Calculated properties

Within PET-OMat-S (machine-learned potential), Cs4SnGeCl12 (R-3m) is found to have an E_f of -1.66 eV/atom.